{"formula": "SiO2(101) surface in the α-cristobalite phase with a silanol number of 4.9 OH/nm² (single silanols)", "case": "etch step (*CH2)Si(CH3)3 + HF(g) → *CH3 + SiF(CH3)3(g) (HF breaking the last Si-C back bond), simulation box with 1.63 nm² in-plane area", "xc": "HSE06-D3(BJ)//r2SCAN+rVV10", "remark": "not checked against measurements", "adsorption energy E_ads before reaction (negative = exothermic) [eV]": -0.62, "E_rxn (non-interacting products minus non-interacting reactants) [eV]": -1.09, "reaction energy from separated reactants to separated products at the most favorable site found [eV]": -1.15, "reaction energy ΔEr (free reactants to adsorbed products, desorption excluded) [eV]": -1.75, "desorption energy E_des of the volatile product [eV]": 0.67}